Simulation summary

- Au$_{3}$InBi$_{2}$ (I4/mmm, #139): r2SCAN formation energy per atom -0.05 eV per atom
- Co$_{3}$NiMn$_{4}$ (Im$\bar{3}$m, #229): PBEsol average volume per atom 11.3 Å³/atom